Calculated properties

| formula | space group | method | shear modulus [GPa] | modulus of elasticity in tension [GPa] | ν | volumetric mass density [g/cm3] | bulk modulus (K) [GPa] | elastic anisotropy index Aᵁ |
|---|---|---|---|---|---|---|---|---|
| Na3Mg2RuO6 | C2/m | DFT-r2SCAN | 77.7 | 189 | 0.22 | 4.09 | 111 | 0.23 |
| HoCoC | P4₂/mmc, #131 | DFT-r2SCAN | 68.9 | 178 | 0.29 | 8.74 | 139 | 1.4 |
| C18H26Lu2N2O20 | P-1 | r²SCAN+rVV10 | 8.6 | 22.3 | 0.29 | 2.40 | 12.0 | 6.5 |
| K2CoV2O7 | P-421m | r²SCAN+U | 18.8 | 49.1 | 0.30 | 2.92 | 39.7 | 0.37 |
| TlH₂PO₃ | Pna2₁, #33 | DFT-r2SCAN | 7.6 | 19.1 | 0.25 | 4.69 | 12.6 | 0.45 |
| Au2Al2Bi | I4/mmm | DFT-r2SCAN | 31.4 | 85.1 | 0.36 | 10.9 | 97.6 | 0.87 |
| KTbMo₂O₈ | Pbcn, #60 | DFT-r2SCAN | 18.5 | 47.3 | 0.28 | 4.61 | 30.3 | 1.5 |
| Y2Cu3AuGa4 | P-4m2 | DFT-r2SCAN | 38.1 | 102 | 0.34 | 8.05 | 105 | 0.90 |
| Pt₆AuZn₅ | Immm, #71 | DFT-r2SCAN | 61.6 | 167 | 0.36 | 16.1 | 198 | 0.82 |
| BiCuSnTe₃ | P2₁/m, #11 | r²SCAN+rVV10 | 14.6 | 37.7 | 0.29 | 7.00 | 26.2 | 3.7 |
| CaVP₂O₇ | P1̄, #2 | r²SCAN+U | 48.8 | 122 | 0.25 | 3.43 | 75.9 | 1.1 |
| La₄AuZn₃ | P4/mmm, #123 | DFT-r2SCAN | 25.8 | 66.7 | 0.29 | 7.42 | 54.1 | 0.32 |